Computed values

Calculations on NaAgSc2TeSe3 (Pmmm) with DFT (r2SCAN) yield a density of states within about 0.4 eV of the Fermi level of 0.234 states/eV per atom.